Relaxed structures from a DFT study of Mn on In's site at the P core of the Lomer edge dislocation in InP (F-43m)

They can include metastable forms and reference structures, such as a clean host or a free molecule. Learned potentials proposed many of the starting structures, and made any amorphous part.

The defect in the dipole's cell (In279MnP280, charge -1, net moment 5 μB), relaxed in r2SCAN:
560
Lattice="20.6708 -20.9767 -2.0937 20.6722 20.9767 2.0832 0 0 16.707" pbc="T T T"
In 20.697 -18.762 -0.005
P 22.857 -17.26 -0.006
P 18.724 -17.21 -0.005
In 21.257 -12.775 -0.006
In 25.394 -12.804 -0.007
In 17.2 -12.648 -0.005
In 13.117 -12.463 -0.014
P 23.344 -11.263 -0.007
P 27.553 -11.349 -0.008
P 19.278 -11.204 -0.005
P 11.019 -11.093 -0.002
P 15.219 -11.106 -0.007
In 8.951 -6.918 -0.002
In 13.092 -6.917 -0.004
In 17.188 -6.834 -0.003
In 21.203 -6.74 -0.006
In 25.362 -6.731 -0.008
In 29.584 -6.647 -0.008
In 33.801 -6.648 -0.009
P 11.021 -5.534 -0.002
P 6.933 -5.433 -0.002
P 15.111 -5.434 -0.003
P 19.126 -5.23 -0.005
P 23.239 -5.226 -0.006
P 27.419 -5.172 -0.01
P 35.97 -5.176 -0.009
P 31.694 -5.059 -0.01
In 9.654 -1.225 -0.003
In 12.393 -1.225 -0.002
In 1.565 -0.765 -0.001
In 5.723 -0.846 -0.001
In 16.324 -0.846 -0.005
In 20.485 -0.765 -0.006
In 24.705 -0.723 -0.011
In 38.695 -0.731 -0.012
In 29.012 -0.607 -0.003
In 34.403 -0.636 -0.006
In 29.924 2.745 2.037
P 20.227 -20.209 2.083
In 23.12 -15.785 2.082
In 18.997 -15.744 2.083
P 21.107 -14.251 2.083
P 25.279 -14.313 2.082
P 17.113 -14.081 2.085
In 19.293 -9.756 2.084
In 23.363 -9.759 2.081
In 27.549 -9.797 2.081
In 11.021 -9.692 2.086
In 15.212 -9.701 2.081
P 8.922 -8.322 2.087
P 13.121 -8.322 2.085
P 17.267 -8.258 2.083
P 25.452 -8.256 2.08
P 21.313 -8.221 2.083
P 29.622 -8.207 2.08
In 11.023 -4.127 2.086
In 7.064 -4.016 2.086
In 14.982 -4.016 2.085
In 18.901 -3.766 2.084
In 23.024 -3.736 2.081
In 27.271 -3.656 2.079
In 36.119 -3.661 2.08
In 31.688 -3.508 2.082
P 9.072 -2.576 2.085
P 12.973 -2.577 2.087
P 5.254 -2.279 2.087
P 16.791 -2.28 2.084
P 20.884 -2.222 2.083
P 25.053 -2.205 2.079
P 38.338 -2.207 2.077
P 29.37 -2.115 2.079
P 34.019 -2.119 2.08
In 8.505 2.008 2.087
In 13.544 2.007 2.085
In 4.209 2.182 2.088
In 17.84 2.182 2.083
In 22.025 2.215 2.081
In 26.124 2.255 2.072
In 37.274 2.252 2.076
In 33.459 2.759 2.069
P 11.023 3.208 2.086
P 6.458 3.611 2.087
P 15.589 3.611 2.084
P 19.861 3.717 2.083
P 23.996 3.768 2.079
P 27.823 4.078 2.068
P 35.571 4.073 2.078
P 31.689 4.478 2.065
In 8.944 8.01 2.086
In 13.102 8.01 2.085
In 17.323 8.172 2.084
In 21.46 8.201 2.083
In 25.516 8.324 2.076
In 29.586 8.522 2.074
P 11.023 9.606 2.085
P 15.163 9.627 2.085
P 19.372 9.713 2.084
P 23.439 9.772 2.082
P 27.487 9.879 2.083
In 25.528 14.143 2.082
In 17.357 14.241 2.084
In 21.515 14.235 2.083
P 23.59 15.748 2.083
P 19.478 15.75 2.084
In 20.698 -18.763 4.172
P 22.857 -17.26 4.171
P 18.724 -17.21 4.172
In 21.259 -12.774 4.171
In 25.394 -12.804 4.17
In 17.203 -12.648 4.173
In 13.126 -12.452 4.174
P 23.345 -11.263 4.17
P 27.553 -11.349 4.169
P 19.28 -11.203 4.173
P 11.02 -11.094 4.175
P 15.227 -11.1 4.173
In 8.951 -6.917 4.175
In 13.094 -6.917 4.174
In 17.186 -6.837 4.173
In 21.202 -6.741 4.171
In 25.36 -6.735 4.17
In 29.583 -6.651 4.169
In 33.803 -6.652 4.168
P 11.022 -5.535 4.174
P 6.933 -5.432 4.175
P 15.112 -5.433 4.174
P 19.124 -5.232 4.172
P 23.239 -5.226 4.17
P 27.417 -5.175 4.168
P 35.971 -5.177 4.168
P 31.694 -5.064 4.169
In 9.654 -1.225 4.173
In 12.393 -1.225 4.175
In 1.565 -0.767 4.176
In 5.723 -0.846 4.176
In 16.324 -0.846 4.172
In 20.484 -0.766 4.171
In 24.698 -0.733 4.168
In 38.694 -0.734 4.166
In 28.981 -0.642 4.165
In 34.406 -0.644 4.166
P 7.936 0.617 4.175
P 14.111 0.616 4.173
P 3.752 0.736 4.176
P 18.295 0.736 4.172
P 22.491 0.767 4.17
P 26.708 0.83 4.169
P 36.682 0.828 4.167
P 30.573 1.389 4.162
P 32.805 1.381 4.166
In 11.023 4.804 4.174
In 6.653 5.104 4.175
In 15.395 5.103 4.173
In 19.599 5.191 4.171
In 23.723 5.231 4.168
In 27.703 5.5 4.158
In 35.684 5.506 4.166
In 31.689 5.817 4.157
P 8.92 6.443 4.174
P 13.126 6.442 4.173
P 17.439 6.663 4.172
P 21.61 6.726 4.171
P 25.604 6.895 4.169
P 29.59 7.138 4.169
P 33.793 7.135 4.168
In 11.023 11.17 4.174
In 15.168 11.179 4.173
In 19.354 11.215 4.172
In 23.423 11.219 4.17
In 27.499 11.281 4.17
P 17.265 12.719 4.173
P 25.445 12.724 4.171
P 13.095 12.769 4.173
P 21.404 12.755 4.172
In 19.697 17.238 4.172
In 23.817 17.212 4.171
P 21.833 18.756 4.171
P 20.227 -20.209 6.26
In 23.12 -15.785 6.26
In 18.997 -15.744 6.261
P 21.107 -14.25 6.26
P 25.278 -14.312 6.259
P 17.113 -14.081 6.262
In 19.293 -9.756 6.261
In 23.362 -9.76 6.259
In 27.548 -9.798 6.258
In 11.021 -9.692 6.263
In 15.212 -9.7 6.265
P 8.922 -8.322 6.263
P 13.121 -8.322 6.262
P 17.267 -8.258 6.263
P 25.451 -8.257 6.258
P 21.313 -8.221 6.26
P 29.621 -8.209 6.257
In 11.022 -4.127 6.263
In 7.064 -4.016 6.263
In 14.982 -4.016 6.263
In 18.9 -3.766 6.26
In 23.022 -3.738 6.259
In 27.269 -3.66 6.258
In 36.119 -3.661 6.256
In 31.69 -3.51 6.257
P 9.072 -2.576 6.262
P 12.973 -2.577 6.263
P 5.254 -2.279 6.264
P 16.791 -2.28 6.261
P 20.884 -2.223 6.26
P 25.052 -2.206 6.259
P 38.338 -2.208 6.255
P 29.369 -2.114 6.256
P 34.019 -2.116 6.256
In 8.505 2.008 6.263
In 13.544 2.007 6.262
In 4.209 2.181 6.265
In 17.839 2.181 6.26
In 22.022 2.213 6.26
In 26.116 2.251 6.259
In 37.276 2.251 6.256
In 29.918 2.76 6.258
In 33.463 2.759 6.256
P 11.023 3.208 6.263
P 6.458 3.611 6.264
P 15.589 3.61 6.261
P 19.861 3.716 6.26
P 23.994 3.767 6.26
P 27.813 4.078 6.258
P 35.572 4.073 6.257
P 31.692 4.477 6.257
In 8.944 8.01 6.263
In 13.102 8.009 6.262
In 17.323 8.172 6.261
In 21.46 8.2 6.26
In 25.514 8.326 6.258
In 29.585 8.524 6.258
P 11.023 9.605 6.262
P 15.164 9.627 6.261
P 19.372 9.712 6.261
P 23.437 9.773 6.259
P 27.486 9.879 6.259
In 25.528 14.144 6.259
In 17.358 14.24 6.261
In 21.516 14.234 6.26
P 23.59 15.749 6.26
P 19.479 15.75 6.26
In 20.697 -18.762 8.349
P 22.857 -17.26 8.348
P 18.724 -17.21 8.349
In 21.257 -12.775 8.349
In 25.393 -12.804 8.347
P 23.344 -11.263 8.348
P 27.553 -11.349 8.347
P 19.277 -11.204 8.35
In 17.188 -6.834 8.35
In 21.203 -6.74 8.348
In 25.36 -6.734 8.347
In 29.583 -6.651 8.346
In 33.803 -6.652 8.345
P 19.126 -5.23 8.349
P 23.239 -5.225 8.348
P 27.417 -5.175 8.347
P 35.971 -5.177 8.344
P 31.694 -5.065 8.344
In 16.324 -0.847 8.35
In 20.484 -0.767 8.349
In 24.699 -0.732 8.35
In 38.694 -0.734 8.345
In 28.981 -0.642 8.347
In 34.406 -0.643 8.346
P 18.295 0.736 8.349
P 22.491 0.767 8.349
P 26.708 0.83 8.349
P 36.683 0.828 8.345
P 32.806 1.382 8.347
In 19.599 5.191 8.349
In 35.683 5.505 8.348
P 17.439 6.663 8.35
P 21.61 6.726 8.348
P 25.604 6.896 8.348
P 29.59 7.137 8.348
P 33.793 7.135 8.347
In 19.355 11.215 8.349
In 23.424 11.219 8.349
In 27.499 11.281 8.348
P 17.266 12.718 8.349
P 25.445 12.724 8.347
P 21.404 12.755 8.348
In 19.697 17.237 8.349
In 23.817 17.212 8.348
P 21.833 18.755 8.348
In 17.2 -12.648 8.351
In 13.117 -12.463 8.362
P 11.019 -11.093 8.351
P 15.219 -11.106 8.353
In 8.951 -6.918 8.352
In 13.092 -6.917 8.351
P 11.021 -5.534 8.351
P 6.933 -5.433 8.352
P 15.111 -5.434 8.351
In 9.654 -1.225 8.35
In 12.393 -1.225 8.352
In 1.565 -0.767 8.354
In 5.723 -0.846 8.353
P 7.936 0.617 8.352
P 14.111 0.616 8.35
P 3.752 0.736 8.353
P 30.573 1.389 8.353
In 11.023 4.804 8.351
In 6.652 5.104 8.352
In 15.395 5.103 8.35
In 23.722 5.231 8.351
In 27.703 5.5 8.357
In 31.689 5.817 8.357
P 8.92 6.443 8.351
P 13.126 6.442 8.351
In 11.023 11.169 8.351
In 15.169 11.177 8.35
P 13.096 12.767 8.35
P 20.228 -20.209 10.437
In 23.118 -15.785 10.437
In 18.992 -15.744 10.439
P 21.104 -14.251 10.437
P 25.277 -14.313 10.436
P 17.108 -14.083 10.439
In 19.294 -9.756 10.438
In 23.363 -9.759 10.436
In 27.548 -9.797 10.435
In 11.02 -9.694 10.441
In 15.214 -9.697 10.438
P 8.921 -8.322 10.44
P 13.12 -8.323 10.439
P 17.269 -8.256 10.438
P 25.452 -8.256 10.436
P 21.313 -8.221 10.437
P 29.622 -8.207 10.435
In 11.022 -4.127 10.44
In 7.064 -4.016 10.44
In 14.982 -4.016 10.439
In 18.901 -3.765 10.437
In 23.024 -3.736 10.437
In 27.271 -3.656 10.436
In 36.119 -3.661 10.432
In 31.689 -3.508 10.431
P 9.072 -2.576 10.439
P 12.973 -2.577 10.44
P 5.254 -2.279 10.441
P 16.791 -2.28 10.438
P 20.885 -2.222 10.438
P 25.053 -2.205 10.439
P 38.338 -2.207 10.434
P 29.371 -2.115 10.434
P 34.02 -2.119 10.432
In 8.505 2.008 10.44
In 13.544 2.007 10.439
In 4.209 2.182 10.441
In 17.84 2.182 10.438
In 22.025 2.215 10.438
In 26.123 2.254 10.447
In 37.274 2.252 10.435
In 33.459 2.759 10.445
P 11.023 3.208 10.44
P 6.458 3.611 10.44
P 15.589 3.611 10.438
P 19.861 3.717 10.438
P 23.996 3.768 10.44
P 27.821 4.079 10.447
P 35.57 4.073 10.436
P 31.688 4.477 10.45
In 8.944 8.01 10.44
In 13.102 8.009 10.439
In 17.324 8.172 10.438
In 21.46 8.201 10.437
In 25.517 8.323 10.441
In 29.586 8.522 10.442
P 11.023 9.605 10.44
P 15.163 9.627 10.439
P 19.372 9.713 10.438
P 23.439 9.772 10.437
P 27.487 9.879 10.435
In 25.528 14.144 10.436
In 17.358 14.24 10.438
In 21.515 14.235 10.437
P 23.59 15.749 10.437
P 19.478 15.751 10.437
In 29.922 2.745 10.478
In 20.683 -18.76 12.525
P 22.849 -17.26 12.525
P 18.704 -17.21 12.525
In 21.258 -12.775 12.525
In 25.394 -12.804 12.524
In 17.201 -12.648 12.527
In 13.126 -12.454 12.527
P 23.345 -11.263 12.524
P 27.553 -11.349 12.523
P 19.279 -11.203 12.526
P 11.019 -11.096 12.528
P 15.226 -11.1 12.527
In 8.95 -6.918 12.529
In 13.093 -6.917 12.527
In 17.187 -6.834 12.527
In 21.203 -6.74 12.525
In 25.362 -6.732 12.524
In 29.584 -6.647 12.522
In 33.801 -6.648 12.522
P 11.021 -5.535 12.528
P 6.932 -5.433 12.528
P 15.111 -5.434 12.527
P 19.126 -5.23 12.526
P 23.239 -5.226 12.525
P 27.419 -5.172 12.525
P 35.97 -5.176 12.522
P 31.694 -5.058 12.523
In 9.653 -1.225 12.527
In 12.392 -1.225 12.529
In 1.565 -0.766 12.531
In 5.723 -0.846 12.53
In 16.324 -0.846 12.527
In 20.484 -0.765 12.527
In 24.704 -0.722 12.528
In 38.694 -0.731 12.523
In 29.015 -0.605 12.513
In 34.403 -0.638 12.52
P 7.936 0.617 12.528
P 14.11 0.616 12.527
P 3.752 0.737 12.53
P 18.294 0.736 12.526
P 22.491 0.767 12.525
P 26.712 0.83 12.528
P 36.683 0.827 12.52
P 32.802 1.371 12.519
In 11.023 4.804 12.528
In 6.651 5.104 12.529
In 15.395 5.103 12.527
In 19.6 5.192 12.527
In 23.725 5.235 12.531
In 35.677 5.505 12.529
P 8.919 6.442 12.528
P 13.126 6.442 12.527
P 17.439 6.663 12.527
P 21.61 6.727 12.525
P 25.613 6.891 12.526
P 29.589 7.133 12.522
P 33.776 7.12 12.531
In 11.022 11.17 12.528
In 15.168 11.179 12.527
In 19.354 11.216 12.526
In 23.423 11.219 12.524
In 27.499 11.279 12.525
P 17.265 12.72 12.526
P 25.445 12.723 12.524
P 13.095 12.769 12.528
P 21.404 12.756 12.525
In 19.697 17.238 12.526
In 23.817 17.212 12.525
P 21.833 18.756 12.526
P 30.574 1.424 12.583
In 27.708 5.479 12.571
In 31.679 5.784 12.58
P 20.228 -20.209 14.614
In 23.118 -15.785 14.612
In 18.992 -15.744 14.612
P 21.104 -14.251 14.613
P 25.277 -14.313 14.612
P 17.108 -14.083 14.614
In 19.294 -9.756 14.614
In 23.363 -9.759 14.612
In 27.549 -9.796 14.611
In 11.02 -9.694 14.615
In 15.214 -9.697 14.615
P 8.921 -8.322 14.617
P 13.12 -8.323 14.616
P 17.269 -8.256 14.615
P 25.452 -8.256 14.612
P 21.313 -8.221 14.613
P 29.622 -8.206 14.611
In 11.022 -4.127 14.616
In 7.064 -4.016 14.617
In 14.982 -4.016 14.616
In 18.901 -3.765 14.614
In 23.025 -3.735 14.613
In 36.116 -3.658 14.61
In 27.279 -3.646 14.611
In 31.681 -3.497 14.611
P 9.072 -2.576 14.616
P 12.973 -2.577 14.617
P 5.255 -2.279 14.618
P 16.791 -2.28 14.615
P 20.885 -2.223 14.614
P 25.053 -2.206 14.612
P 38.338 -2.208 14.609
P 29.371 -2.098 14.609
P 34.02 -2.114 14.61
In 8.502 2.009 14.617
In 13.545 2.008 14.615
In 4.203 2.183 14.618
In 17.845 2.183 14.614
In 22.041 2.221 14.613
In 26.192 2.305 14.612
In 37.24 2.262 14.609
Mn 29.894 2.638 14.614
In 33.378 2.784 14.609
P 11.023 3.208 14.616
P 6.455 3.611 14.617
P 15.591 3.611 14.615
P 19.868 3.716 14.614
P 24.014 3.77 14.613
P 27.968 4.036 14.612
P 35.52 4.07 14.611
P 31.494 4.376 14.61
In 8.944 8.01 14.617
In 13.102 8.01 14.616
In 17.323 8.172 14.615
In 21.459 8.201 14.613
In 25.512 8.323 14.612
In 29.585 8.516 14.612
P 11.023 9.606 14.616
P 15.163 9.627 14.615
P 19.371 9.713 14.614
P 23.437 9.774 14.613
P 27.486 9.877 14.612
In 25.528 14.143 14.612
In 17.357 14.241 14.615
In 21.515 14.234 14.614
P 23.59 15.748 14.613
P 19.478 15.75 14.614
P 30.575 1.42 16.64
In 31.679 5.784 16.641
P 7.936 0.617 16.705
P 14.111 0.616 16.704
P 3.752 0.737 16.707
P 18.295 0.736 16.702
P 22.491 0.767 16.701
P 26.712 0.831 16.696
P 36.684 0.826 16.698
P 32.803 1.373 16.7
In 11.023 4.804 16.704
In 6.651 5.104 16.705
In 15.395 5.103 16.703
In 19.6 5.192 16.701
In 23.725 5.235 16.695
In 27.707 5.48 16.652
In 35.677 5.505 16.692
P 8.919 6.443 16.705
P 13.126 6.442 16.704
P 17.439 6.663 16.703
P 21.61 6.727 16.702
P 25.612 6.891 16.699
P 29.589 7.132 16.702
P 33.776 7.121 16.69
In 11.022 11.171 16.704
In 15.167 11.179 16.703
In 19.354 11.216 16.703
In 23.423 11.219 16.701
In 27.499 11.279 16.699
P 17.265 12.72 16.703
P 25.445 12.723 16.701
P 13.094 12.77 16.704
P 21.403 12.756 16.702
In 19.697 17.238 16.702
In 23.817 17.211 16.701
P 21.834 18.755 16.702
